First-principles data

Compound & Symmetry & System & Method & Result \\
\hline
In3PAsSb & Imm2 & (010) surface, 4.4 Å film & PBEsol & average nearest-neighbor distance 2.579 Å; geometric slab thickness excluding atomic radii 4.165 Å; smallest interatomic separation 2.474 Å \\
Ga$_8$PAs$_7$ & Pm & - & PBE & computed largest E$_g$ near the Fermi energy 0.295 eV; computed energy gap between occupied and unoccupied states 0.295 eV \\
In$_2$SeS & Pmn2$_1$ & - & PBEsol & wavenumber of the lowest-lying optical phonon at the Brillouin zone centre (negative if imaginary) 36.30 cm-1 \\
NbW3 & Fm-3m & - & PBE & computed E$_g$ 0.00 eV \\